At the r2SCAN+rVV10 level, a free-standing Hf0.5Zr0.5O2 slab (parent phase: polar orthorhombic Pca21, orientation: (111), cation layers: 6) (polar axis c, Hf and Zr in alternate planes, with 1 × (OH⁻ added on the positive face and H⁺ added on the negative face), doped with 2 Gd for Hf and 1 O vacancy per 45 Å² cell, dopants in the outermost cation layer at the polarization's negative face) (remark: not checked against measurements; includes a lasting rearrangement of the host) shows a solution energy E_sol referenced to C-type Gd2O3 and monoclinic HfO2 of -0.557 eV per Gd.

According to one-shot HSE06 on r2SCAN+rVV10 orbitals and geometries, an antipolar Pbca ZrO2 (001) slab in vacuum (6 cation layers) (indexed on a 10.1 × 5.3 × 5.1 Å cell, bare, doped with 2 Gd for Zr and 1 O vacancy per 53 Å² cell, dopants in the middle layers) (remark: not checked against measurements; the doped film is only metastable; includes a rearrangement of a face) has a solution energy E_sol referenced to C-type Gd2O3 and monoclinic ZrO2 of 0.200 eV per Gd.